{"compound": "amorphous phase of In-Ga-Zn-O with 2:3:1 cation stoichiometry", "system": "H atom (neighbours Ga at 1.59 Å (which has 3 O), In at 1.99 Å (4 O); nearest O at 2.56 and 2.64 Å) at an O vacancy holding two H (charge 0; as two H on metals; the missing O was bonded to 2 In and 1 Ga; nearest metals Ga at 1.8 Å, In at 2.1 Å, In at 2.5 Å, Ga at 3.0 Å and Zn at 3.0 Å)", "method": "LAK on r²SCAN geometries", "remark": "such values missed their lab check, which had only other elements; a learned potential made the glass", "C_Q (e²qQ/h) of ²H [MHz]": 0.093, "ηQ": 0.09}
{"compound": "the reaction Ir(MeCp)(cod)* + O* → Ir(cyclo[CCH2CH2CHCHCH2CH2CH])(MeCp)* + OH* on Ir(111)", "system": "cod: 1,5-cyclooctadiene", "method": "harmonic transition-state theory on RPBE//rev-vdW-DF2", "remark": "an adsorbate's ring lies on the surface, and has nearly left its metal; a lower path, on which other bonds change too, may exist", "log10 of the reverse reaction rate per site in s⁻¹ at unit coverages and 300 °C": -5.1}
{"compound": "ZrSiO4 glass", "system": "reaction Si-O + NH3 → Si-NH2 + H-O of one molecule with one Si-O bond, at the bond site of the lowest-energy saddle point identified", "method": "r²SCAN on r²SCAN+rVV10 geometries", "remark": "barely checked against measurements; a learned potential made the glass; probably about 0.2 eV too low, to judge by coupled cluster on molecules; the search is unsure in glasses with a metal; a higher saddle may lie on the way; includes the molecule's move from another atom, where it may react more easily", "energy barrier relative to the most stable pre-reaction complex at the bond [eV]": 1.15}
{"compound": "amorphous indium-zinc oxide (5:1 In:Zn)", "system": "O atom (neighbours Zn at 1.86 Å (which has 4 O), Zn at 2.01 Å (5 O), In at 2.12 Å (5 O), In at 2.27 Å (5 O); 2.72 Å from the defect) at an O vacancy (charge 0; the missing O was bonded to 2 In and 2 Zn; nearest metals In at 1.6 Å, Zn at 1.9 Å, In at 2.2 Å, Zn at 2.7 Å and In at 3.8 Å)", "method": "r²SCAN with half a core hole", "remark": "such values missed their lab check; a learned potential made the glass; it may ionize in a larger cell", "oxygen K-edge absorption threshold shift ΔE relative to the same atom in the absence of the defect [eV]": -0.10, "E_centroid(with defect) − E_centroid(without defect) for the same atom's O K-edge absorption [eV]": -0.13}
{"compound": "missing nitrogen atom with 2 added fluorine atoms near the Al0.25Ga0.75N(0001)/Al2O3 interface", "system": "1.5 Å from the Al2O3/Ga-face Al0.25Ga0.75N(0001) interface (interface 1), on the Al0.25Ga0.75N side", "method": "TASK", "remark": "one site in one model; a metastable level in HSE06; includes a wider rearrangement of the stack; the same calculation in HSE06 missed its lab check", "+1/0 CTL relative to the Al0.25Ga0.75N VBM [eV]": 3.09, "0/-1 CTL relative to the Al0.25Ga0.75N VBM [eV]": 2.26}
{"compound": "alpha-Al2O3", "space_group": "#167", "system": "Zn_Al–Hf_Al pair, charge +1, spin 1/2, about C1 symmetry, nucleus: Zn with 6 O at 1.91 to 2.19 Å, part of the defect, 1.95 Å from the atom with the most spin", "method": "PBEsol on HSE06 geometries", "remark": "HSE06, which gave the structure, may spread the hole too far; the isotropic part lacks core polarization", "⁶⁷Zn Fermi contact parameter a [MHz]": -27.5, "⁶⁷Zn anisotropic hyperfine constant b (A∥ = a + 2b) [MHz]": 13.6}
{"compound": "hydroxylated β-Ga2O3(010), with 5.8 terminal OH and 5.8 bridging OH per nm²", "system": "Cl atom (in Cl3Ti; bonded to Ti; one of 2 alike) of the adsorbed product of the step O-H* + TiCl4 → O-TiCl3* + HCl, coverage 0.73 per nm²", "method": "r²SCAN+rVV10", "remark": "the product may have lower forms", "Cl–Ti bond length [angstrom]": 2.27, "height along the surface normal, measured from the adsorbate-free slab's topmost heavy atom [angstrom]": 2.2}
{"compound": "two-HF pathway for Mo–O cleavage in the MoO2(OH)-OMoO2OH model of MoO3 in aqueous solution", "system": "extra explicit H2O: 3, etchant: 1 M and pre-associated, path: alternative to the lowest found, first step: metal binds the incoming group", "method": "LC-ωPBE-D3(BJ)/SMD//B3LYP-D4", "remark": "this method missed its lab check; the metal has fewer neighbors than in many solids, so may react far more easily than its film; the metal may hold too few waters; ωB97M-V's barriers on metals are below measured ones; forms with a further bridge, which can be much lower, were left out", "overall free-energy barrier ΔG‡ (25 °C, largest climb from the reactants or any earlier minimum) [kJ/mol]": 23.8}